r2SCAN+rVV10 run on Nb2CuSi2(121) (Immm, No. 71) finished: work function = 4.40 eV
DFT (r2SCAN) run on Na5Au10Ga16(10-10) (P6_3/m, No. 176) finished: work function = 3.80 eV
DFT (r2SCAN) run on Ti4NbCo5 (P4/mmm), (215) surface finished: work function = 3.73 eV
DFT (r2SCAN) run on LiAg3O4(100) (P-43n, No. 218) finished: work function = 4.25 eV
DFT (r2SCAN) run on hP12-tungsten diboride(10-12) finished: work function = 4.70 eV
DFT (r2SCAN) run on Mo3Os2C (P4132), (210) surface finished: work function = 4.39 eV
DFT (r2SCAN) run on LaIrGe2(001) (Cmcm, No. 63) finished: work function = 3.94 eV
DFT (r2SCAN) run on Zn3Al2 (R-3m), (0001) surface finished: work function = 4.30 eV
DFT (r2SCAN) run on DyTaN2(110) (Pnma, No. 62) finished: work function = 3.17 eV
DFT (r2SCAN) run on zinc(111) (Fm-3m, No. 225) finished: work function = 4.32 eV [measured: Zn (P63/mmc): work function = 4.2 eV (photoelectric emission)]
r2SCAN+rVV10 run on In3Se2S2(40-1) (C2/m, No. 12) finished: work function = 4.36 eV
DFT (r2SCAN) run on ScHf2N3(131) (C2/m, No. 12) finished: work function = 1.88 eV
DFT (PBEsol) run on YGe3(101) (Cmcm, No. 63) finished: work function = 3.84 eV
DFT (r2SCAN) run on CeRh2Si(150) (Cmcm, No. 63) finished: work function = 3.79 eV
DFT (r2SCAN) run on uranium trisilicide(110) (Pm-3m, No. 221) finished: work function = 4.11 eV
DFT (r2SCAN) run on NiRhB (Pnma), (110) surface, no spin finished: work function = 4.89 eV